DFT results

Formula & Symmetry & Case & Theory & Result \\
\hline
ScReB$_{2}$ & Pnma & - & DFT-r2SCAN & theoretical band gap E$_{g}$ 0.00 eV \\
BaAg$_{2}$GeSe$_{4}$ & I222 & - & r2SCAN+rVV10 with independent particles and HSE06's gap & independent-particle electronic dielectric constant 6.98; variation of the optical absorption onset with polarisation 0.51 eV; photovoltaic efficiency limit for an absorber thickness of 30 nm 1.9 %; linear absorption coefficient at a wavelength of 589 nm 0.73 per μm \\
IrAs & P2$_{1}$2$_{1}$2$_{1}$ & spin-restricted & DFT-r2SCAN & volumetric mass density 13.77 g/cm³; cohesive energy per atom 5.19 eV/atom; DOS at the Fermi level 0.359 per eV per atom \\
TiCuAl$_{2}$ & P4/mmm & - & DFT-r2SCAN & volumetric mass density 4.75 g/cm³; formation energy with respect to competing phases -13 meV atom⁻¹; cohesive energy per atom 4.35 eV/atom; DOS at the Fermi level 0.43 per eV per atom \\
PdSnS & Pca2$_{1}$ & - & r2SCAN+rVV10 & static dielectric constant κ 31.5 \\
KHgBi & F-43m & - & DFT-PBEsol & electrical resistivity at 300 K 56.5 μΩ-cm \\
demicheleite-(Br) (BiSBr) & - & - & r2SCAN+rVV10 & electron effective mass for density of states calculations 1.41 m_0; smallest principal value of the conduction-band effective mass tensor 0.27 m_0; electron effective mass in the heaviest direction 1.40 m_0; interband spacing to the next-higher band at the electron band edge 0.32 eV; valence-band DOS effective mass 2.45 m_0; minimum eigenvalue of the hole effective-mass tensor 1.06 m_0 \\
NaNbN2 & R-3m & - & r2SCAN+rVV10 & electron effective mass m* 0.67 m_0 \\
Zr$_{6}$RuSb$_{2}$ & I4/mmm & - & DFT-r2SCAN & total magnetic moment per atom 0.00 μB per atom \\
InRhF6 & R-3 & - & r2SCAN+rVV10 & volumetric mass density 5.45 g/cm³; formation energy with respect to competing phases 24 meV atom⁻¹; cohesive energy per atom 4.04 eV/atom \\
LiW2O6 & Immm & - & r2SCAN, from the optical spectrum & plasma frequency of the conduction electrons 4.49 eV \\
K$_{2}$NaBP$_{2}$ & Immm & - & r2SCAN+rVV10 & volumetric mass density 1.77 g/cm³; formation energy with respect to competing phases 41 meV atom⁻¹; cohesive energy per atom 3.21 eV/atom \\